Calculated properties

polar o-HfO2 (100) (bulk Pmn2_1, free-standing slab, 8 cation layers), indexed in a 3.4 × 5.1 × 3.8 Å basis, double-sided H2O adsorption, 3 per side per 39 Å² cell
functional: r2SCAN+rVV10
remark: not checked against measurements
surface excess stress parallel to the cell edge of length 5.13 Å (positive values indicate tension): -0.22 N/m
τ_⊥ (surface stress normal to the 5.13 Å cell edge, tension positive): 2.27 N/m
shear surface stress abs(f_12) (axis 1 along the 5.13 Å lattice vector): 0.02 N/m